| Compound | Symmetry | Functional | Result |
|---|---|---|---|
| CsCaIBr2 | I4/mcm | r²SCAN+rVV10 | mean atoms-in-molecules (AIM) basin volume for Cs 40.3 Å^3; mean atoms-in-molecules (AIM) basin volume for Ca 13.8 Å^3; mean atoms-in-molecules (AIM) basin volume for I 53.1 Å^3; mean atoms-in-molecules (AIM) basin volume for Br 42.3 Å^3 |
| C16H24CoN2O14S2 | P-1 | r²SCAN+rVV10 | mean atoms-in-molecules (AIM) basin volume for N 7.1 Å^3; mean atoms-in-molecules (AIM) basin volume for H 3.7 Å^3; mean atoms-in-molecules (AIM) basin volume for Co 9.4 Å^3; mean atoms-in-molecules (AIM) basin volume for C 9.4 Å^3; mean atoms-in-molecules (AIM) basin volume for O 16.6 Å^3; mean atoms-in-molecules (AIM) basin volume for S 24.5 Å^3 |
| PbGe5Br12 | C2/m | r²SCAN+rVV10 | mean atoms-in-molecules (AIM) basin volume for Pb 24.5 Å^3; mean atoms-in-molecules (AIM) basin volume for Ge 17.7 Å^3; mean atoms-in-molecules (AIM) basin volume for Br 35.5 Å^3 |
| SrSnB2S6 | R-3 | DFT (r2SCAN) | mean atoms-in-molecules (AIM) basin volume for Sr 19.8 Å^3; mean atoms-in-molecules (AIM) basin volume for Sn 15.1 Å^3; mean atoms-in-molecules (AIM) basin volume for B 4.4 Å^3; mean atoms-in-molecules (AIM) basin volume for S 30.4 Å^3 |
| PaSe2S | P2_1/m | r²SCAN+rVV10 | mean atoms-in-molecules (AIM) basin volume for Pa 18.9 Å^3; mean atoms-in-molecules (AIM) basin volume for Se 27.9 Å^3; mean atoms-in-molecules (AIM) basin volume for S 23.0 Å^3 |
| TaNb12Au3 | Pmmm | DFT (r2SCAN) | mean atoms-in-molecules (AIM) basin volume for Ta 19.8 Å^3; mean atoms-in-molecules (AIM) basin volume for Nb 16.4 Å^3; mean atoms-in-molecules (AIM) basin volume for Au 23.1 Å^3 |
| Zr4Zn2In5 | P2/m | DFT (r2SCAN) | mean atoms-in-molecules (AIM) basin volume for Zr 17.4 Å^3; mean atoms-in-molecules (AIM) basin volume for Zn 18.1 Å^3; mean atoms-in-molecules (AIM) basin volume for In 24.7 Å^3 |
| TiFe6Al6 | Immm | DFT (r2SCAN) | mean atoms-in-molecules (AIM) basin volume for Ti 11.8 Å^3; mean atoms-in-molecules (AIM) basin volume for Fe 17.5 Å^3; mean atoms-in-molecules (AIM) basin volume for Al 9.6 Å^3 |
| HgIn2ThBr6 | P1 | r²SCAN+rVV10 | mean atoms-in-molecules (AIM) basin volume for Hg 32.3 Å^3; mean atoms-in-molecules (AIM) basin volume for In 26.8 Å^3; mean atoms-in-molecules (AIM) basin volume for Th 21.2 Å^3; mean atoms-in-molecules (AIM) basin volume for Br 37.5 Å^3 |
| Ba2Au4Ga3Bi | P-4m2 | DFT (r2SCAN) | mean atoms-in-molecules (AIM) basin volume for Ba 26.1 Å^3; mean atoms-in-molecules (AIM) basin volume for Au 27.7 Å^3; mean atoms-in-molecules (AIM) basin volume for Ga 18.0 Å^3; mean atoms-in-molecules (AIM) basin volume for Bi 28.3 Å^3 |
| Sr2ScCrO6 | C2/m | r²SCAN+U | mean atoms-in-molecules (AIM) basin volume for Sr 15.6 Å^3; mean atoms-in-molecules (AIM) basin volume for Sc 7.9 Å^3; mean atoms-in-molecules (AIM) basin volume for Cr 6.1 Å^3; mean atoms-in-molecules (AIM) basin volume for O 12.5 Å^3 |
| Rb5CmO4 | Pmmn | r²SCAN+rVV10 | mean atoms-in-molecules (AIM) basin volume for Rb 27.5 Å^3; average Bader volume of Cm 23.9 Å^3; mean atoms-in-molecules (AIM) basin volume for O 20.7 Å^3 |
| Fe2Ni3 | Fdd2 | DFT (r2SCAN) | mean atoms-in-molecules (AIM) basin volume for Fe 10.6 Å^3; mean atoms-in-molecules (AIM) basin volume for Ni 11.6 Å^3 |
| Y4AlAt5 | C2/m | r²SCAN+rVV10 | mean atoms-in-molecules (AIM) basin volume for Y 19.0 Å^3; mean atoms-in-molecules (AIM) basin volume for Al 38.3 Å^3; mean atoms-in-molecules (AIM) basin volume for At 49.6 Å^3 |
| VMnRuZn | F-43m | DFT (r2SCAN) | mean atoms-in-molecules (AIM) basin volume for V 10.4 Å^3; mean atoms-in-molecules (AIM) basin volume for Mn 12.4 Å^3; mean atoms-in-molecules (AIM) basin volume for Ru 18.5 Å^3; mean atoms-in-molecules (AIM) basin volume for Zn 12.1 Å^3 |
| C12H10O2 | P-1 | r²SCAN+rVV10 | mean atoms-in-molecules (AIM) basin volume for C 9.2 Å^3; mean atoms-in-molecules (AIM) basin volume for H 6.2 Å^3; mean atoms-in-molecules (AIM) basin volume for O 16.3 Å^3 |